Calculated properties

excess oxygen atom in a-Ni₅₀Zr₅₀, one cell, ground-state site, nearest neighbors Zr at 2.25, 2.26, 2.27, 2.34, 2.34 and 2.39 Å, without ZPE correction by DFT (r2SCAN) (remark: not checked against measurements; a site's energy may be too low, if the glass itself settled; a most stable site has a host atom moved to another place, and a lower one may have been missed; a learned potential made the glass) -> lowest site solution energy per atom referenced to gaseous O₂ in its triplet state -5.33 eV
gaseous quintet NiH(SiCl3)Cl2 by ωB97X-D3(BJ) (remark: a species has a lower, rearranged form; a species has a lower isomer; a species is a high-lying quintet, not what would really form) -> dipole moment μ 1.04 D
TaC (space group Fm3̄m), substitutional vanadium on the tantalum site by optB86b-vdW on r2SCAN geometries -> atomic magnetic moment of vanadium 0 μ_B
Co (space group Fm3̄m), interstitial N-N pair, supercell with 108 lattice sites by DFT (r2SCAN) (remark: not checked against measurements; r2SCAN overstates cobalt's moment; only an order of magnitude, with no vibrational entropy) -> log₁₀ Keq for the pairing reaction X + Y ⇌ XY at 100 °C (dilute limit, concentrations normalized per host atom) 3.3, log₁₀ Keq for the pairing reaction X + Y ⇌ XY at 400 °C (dilute limit, concentrations normalized per host atom) 2.1
theta-Al₂O₃, hafnium at an interstitial site, lowest-energy structure on the migration pathway by DFT (PBEsol) (remark: depends on the cell's size; a rival form or path lies close; not checked against measurements) -> relaxation volume at charge +2, Fermi level at the top of the valence band 27.5 Å^3, relaxation volume of the defect with charge +2, electron chemical potential at the CBM 41.9 Å^3
cuprite (Cu₂O), complex formed by substitutional zinc on the copper site and substitutional sodium on the copper site, charge -1, atom: Zn with 2 O at 2.05 Å and 4 Cu at 2.44 to 2.62 Å, part of the defect by r2SCAN ΔSCF (remark: such values missed their lab check, which had only other elements; less sure, as charge may have moved towards the hole) -> Zn 2p BE shift referenced to the zinc-on-copper defect with charge +1 -2.22 eV, final-state screening term in ΔEB(Zn 2p) relative to Zn_Cu(q = +1) -0.17 eV
attack of aqueous HF on Si(SiH₃)₃–H (molecular model of Si) with Si–H bond rupture, etchant at 1 mol/L, no additional explicit waters, direct adduct-free path by ωB97M-V/SMD//B3LYP-D4 (remark: this method missed its lab check) -> gas-phase electronic energy term in the Gibbs free energy barrier ΔG‡ at 25 °C 151.2 kJ mol⁻¹, contribution of implicit solvation to the free energy of activation at 25 °C -4.2 kJ mol⁻¹, zero-point energy contribution to the Gibbs free energy of activation at 25 °C -1.0 kJ mol⁻¹, thermal enthalpy term in the activation free energy at 25 °C -1.5 kJ mol⁻¹, activation entropy term −TΔS‡ at 25 °C 31.3 kJ mol⁻¹
MoO₂I₂(a) → MoO₂I(a) + I(a) on the Mo(321) surface with a preadsorbed iodine density of 5.4 atoms/nm², slab area 1.11 × 10⁻¹⁴ cm² per cell by harmonic transition-state theory on rev-vdW-DF2 (remark: this method missed its lab check on clean surfaces' barriers; the saddle has no imaginary mode on a rigid slab; the layer rearranges into a higher form than its reference, and a lower one may exist; may be too fast, as any rise to the separated fragments isn't counted) -> common logarithm of the reaction probability per surface collision from the gas phase at 300 °C, layer blocking not included 0.0
reaction SiH3Cl* → SiH3* + Cl* on Si-terminated IrSi(011) (axes b < a < c) precovered with 8.9 Cl per nm², slab area 1.57 × 10⁻¹⁴ cm² per cell by r2SCAN+rVV10//rev-vdW-DF2 (remark: the same calculation in rev-vdW-DF2 missed its lab check on clean surfaces' barriers; the layer rearranges into a higher form than its reference, and a lower one may exist) -> ETS − EIS, with the adsorbed reactant as initial state 2.18 eV, reverse barrier referenced to the products adsorbed separately 2.90 eV, ETS relative to the gas-phase reactant 1.86 eV
a parallel bilayer of GaSe midway between AbbA BccB and AbbA CaaC stacking, at +4% biaxial strain, sites lettered from the bottom, anions in capitals by rev-vdW-DF2 in Quantum ESPRESSO on VASP's geometries (remark: not checked against measurements; sensitive to the choice of valence shells) -> ΔE_stack w.r.t. AbbA BccB 16.51 meV per unit cell
Ti(NH3)CpCl adsorbed on N/Ti-terminated TiN(100) by r2SCAN+rVV10//rev-vdW-DF2 (remark: the same calculation in rev-vdW-DF2 missed its lab check) -> formation energy E_f with respect to solid titanium and gaseous CH₄, HCl, NH₃ and H₂ 1.81 eV
CH₃OH* decomposition to CH₃O* + H* over Ir(111) in the presence of coadsorbed ethylcyclopentadienyl (EtCp) at 1.9 nm⁻², slab area 1.61 × 10⁻¹⁴ cm² per cell by harmonic transition-state theory on RPBE//rev-vdW-DF2 (remark: the reactant is unbound in this method, so this means little) -> base-10 logarithm of the forward reaction rate constant in s⁻¹ at 200 °C 2.5, base-10 logarithm of the forward reaction rate constant in s⁻¹ at 300 °C 4.1, base-10 logarithm of the forward reaction rate constant in s⁻¹ at 400 °C 5.2
freestanding Hf₀.₅Zr₀.₅O₂ membrane with (101) faces and 8 cation layers, derived from the centrosymmetric Pbcn polymorph, indices in the a, b, c = 4.9, 5.7, 5.2 Å setting, Hf/Zr alternating plane by plane, adsorbate-free by HSE06 on r2SCAN+rVV10 geometries (remark: not checked against measurements; it may have no barrier to the lower form; only metastable; the k-mesh can miss a band edge) -> χ (bulk CBM, lower-E_vac side) 1.72 eV
geminal-silanol-terminated α-quartz SiO₂(0001) (9.7 OH nm⁻²), etch step (*O)SiF3 + PF3(g) → *OPF2 + SiF4(g) (PF3 breaking the last Si-O back bond; once the site has reacted with 1 HF), simulation box with 1.44 nm² in-plane area by r2SCAN+rVV10 -> ZPE(TS) − ZPE(adsorbed reactant) 0.00 eV, ZPE correction to the transition-state energy relative to the separated reactants 0.02 eV, ZPE(adsorbed reactant state) − ZPE(separated reactants) 0.02 eV, zero-point energy correction to the reaction energy from separated reactants to separated products 0.00 eV
4H-SiC (space group P63mc), F on C's site next to Mg on Si's site, 4H polytype, charge 0, spin 1/2, on the hexagonal site of C and the quasi-cubic site of Si, about C1 symmetry, nucleus: Si with 4 C at 1.86 to 1.89 Å, 2.93 Å from the atom with the most spin by DD-PBE0 on HSE06 geometries (remark: this charge is never the stable one; the isotropic part lacks core polarization) -> ²⁹Si Fermi contact term -21.7 MHz, axial spin-dipolar term b of the ²⁹Si A-tensor (A∥ = a_iso + 2b) -1.83 MHz
the reaction Si2H6* → 2 SiH3* on Co/Si-terminated CoSi(100) precovered with 1.9 (EtCp) per nm², 1.56 nm² cell by RPBE//rev-vdW-DF2 (remark: the barrier may be too high, as the path starts above the reactants' lowest state; a lower path, on which other bonds change too, may exist) -> reverse barrier referenced to the products adsorbed separately 1.12 eV, ETS relative to the gas-phase reactant -0.19 eV
rock salt GaN with Mg on 8.33% of the cation sites and Sn on 8.33% of the cation sites, stress-free, one quasi-random Ga40Mg4Sn4N48 cell by DFT (r2SCAN) (remark: the same calculation in r2SCAN+rVV10 missed its lab check) -> total energy relative to the wurtzite structure 764.2 meV per formula unit
amorphous oxide of Ga and Zn in the atomic ratio 2:1, O atom (bonded to 2 Ga and 1 Zn; 3.35 Å from the defect) at an O vacancy (charge +2; the missing O was bonded to 2 Ga and 1 Zn; nearest metals Zn at 1.9 Å, Ga at 2.5 Å, Ga at 2.8 Å, Ga at 2.8 Å and Ga at 3.2 Å) by DFT (r2SCAN) (remark: such values missed their lab check; a learned potential made the glass) -> ¹⁷O quadrupolar coupling constant C_Q 4.94 MHz, asymmetry parameter η of the electric field gradient tensor 0.84
am-In₂O₃, O atom (bonded to 3 In at 2.05 to 2.22 Å), defect-free, melt-quenched sample 6 by r2SCAN with semicore states (remark: such values missed their lab check; a learned potential made the glass) -> ¹⁷O quadrupolar coupling constant C_Q 4.09 MHz
Hf₀.₅Zr₀.₅O₂:Ag (Pca2₁, 6.25% cation-site substitution, 4.69% of O sites vacant for charge balance), stress-free, single Hf₁₅Zr₁₅Ag₂O₆₁ special quasirandom structure, collective polarization reversal through the nonpolar tetragonal intermediate by r2SCAN+rVV10 (remark: this method missed its lab check; the path passes a structure below both polar states; the tetragonal structure is distorted; real films switch at far lower fields) -> ideal coercive field from the steepest point of the switching energy profile, forward 8.6 MV/cm, homogeneous-switching coercive field from the path's steepest slope, backward 20.8 MV/cm
hydroxylated monoclinic HfO₂(1̄11) surface (2.3 terminal OH/nm², 2.3 bridging OH/nm²), C atom (bonded to O and Co; one of 6 alike) of intact adsorbed dicobalt hexacarbonyl tert-butylacetylene, θ = 0.76 nm⁻² by r2SCAN ΔSCF on r2SCAN+rVV10 geometries (remark: not checked against measurements; less sure, as electrons probably drifted into a level that the hole pulls down) -> core-level C 1s binding-energy shift (relative to C bonded to O and Co in gaseous CCTBA, a mean over 6 such atoms) -0.04 eV, final-state (screening) part of the C 1s shift (relative to C bonded to O and Co in gaseous CCTBA, a mean over 6 such atoms) -0.86 eV
excess bromine atom in a-Ti₄₂Si₈N₅₀, average over simulation cells, zero-point energy not included by DFT (r2SCAN) (remark: not checked against measurements; an unconverged hop may be higher; leaves out a cell with no converged saddle; for H in metallic glasses such barriers are mostly above the measured ones; a learned potential made the glass) -> activation energy Qp for permeation from gaseous Br₂ on a per-atom basis 3.85 eV
beta-Ga2O3 (space group C2/m), Pd on Ga's site, on the Ga site with 6 O neighbours at a mean 2.00 Å, net spin 0 μB at charge +1 and 1 μB at charge 0 by DD-r2SCAN (remark: the host also self-traps holes; such barriers missed their lab check, and real ones can be far lower) -> ΔEb for hole capture, q = 0 (classical, from potential energy curves along the configuration coordinate) 0.60 eV, hole capture barrier from Marcus theory (initial charge state 0) 0.49 eV
thermal ALD of TiSi on Si-terminated TiSi(210) (axes b < c < a) from Ti(CH3)2Cp2, then Si3H8, doses: 10 Pa for 2 s then 100 Pa for 10 s, with 5 s purges by a mean-field microkinetic model on rev-vdW-DF2 (worse than guessing on published processes) (remark: this model missed its lab check; growth from the precursor alone may be false; the model has no sink for the precursor's carbon, so any that stays limits growth; no growth of TiSi, with solid SiC favoured; that may be false, as this functional puts deposition too far uphill) -> net Si loading per cycle at T = 100 °C 0.00 atoms/nm², net Ti loading per cycle at T = 100 °C 0.00 atoms/nm², net Si loading per cycle at T = 200 °C 0.00 atoms/nm², net Ti loading per cycle at T = 200 °C 0.00 atoms/nm²